Calculated properties

| Formula | Space group | Case | Method | Result |
|---|---|---|---|---|
| Y2Sc2Al3N7 | R-3m | +1.8% [1-100]/[0001] shear strain | GGA-PBE | average nearest-neighbor distance ⟨dNN⟩ 2.193 angstrom; minimum first-shell distance around Y 2.338 angstrom; maximum first-shell Y–neighbour separation r_max 2.366 angstrom |
| HfMoCN | P3m1 | - | GGA-PBEsol | atomic volume 11.0 Å³ per atom |